DFT results

Q: What does PBE+U give for Eu6Ir2N6O (R-3)?
A: The unit cell dimension a is 7.594 Å and the c lattice constant is 15.99 Å.

Task: estimate the MACE-MPA-0 (machine-learned potential) result for NiPtBa2Sb2 (P-6m2).
Answer: Hill-averaged shear modulus G_H 21.42 GPa, Hill-averaged Young's modulus 56.26 GPa, c11 100.1 GPa, c12 64.67 GPa, c13 23.66 GPa and c33 60.82 GPa